First-principles data

compound	space group	theory	largest transfer integral within the frontier d-band manifold [eV]	spread of the on-site energies of the frontier d orbitals [eV]	bandwidth of the frontier d states [eV]	number of dimensions spanned by the strong hopping paths
V2MgO5	Cmcm	r2SCAN meta-GGA	0.101	0.00	1.05	2
V2CaO5	Pmmn	r2SCAN meta-GGA	0.237	0.00	1.23	0.00